Computed values

Crystal  System  Functional  Remark  log10[k(250 °C)/s⁻¹] for the adsorbed precursor state reacting
amorphous Si3N4 with 4.3 F and 4.3 NH per nm²  reaction Ru(EtCp)2 → Ru(EtCp)* + EtCp* (opening one of the surface's Si-N bonds; Ru(EtCp)2 = bis(ethylcyclopentadienyl)ruthenium), 1.16 nm² cell, gas at 10 Pa  transition-state theory on HSE06-D3(BJ)//r2SCAN+rVV10  r2SCAN+rVV10 missed its lab check on sticking probabilities; crowded by its periodic images; its edge-sharing tetrahedra may be unusually reactive; one patch of a glass that a learned potential made; the slab has a lower form; with estimated vibrations  -15.2
amorphous SiO2 with 4.1 OH per nm²  reaction O-H* + RuCpEt(CO)2 → O-Ru(C5H5)(CO)2* + C2H6 (RuCpEt(CO)2 = dicarbonyl(cyclopentadienyl)(ethyl)ruthenium) at a full inhibitor layer of acetic acid (bound by AcOH + OH* → C2H3O2* + H2O; 3.4 per nm²), 1.45 nm² cell, gas at 10 Pa  transition-state theory on HSE06-D3(BJ)//r2SCAN+rVV10  not checked against measurements; a higher saddle may lie on the way; a spectator ligand has slipped on or left its metal; an unconfirmed saddle; one patch of a glass that a learned potential made; the slab has a lower form; with estimated vibrations  -20.3